- monoclinic CoPtGeSi (space group P2_1), +2.4% uniaxial strain parallel to [100]: AM05 N(E) within ~0.2 eV of EF 0.548 states/eV per atom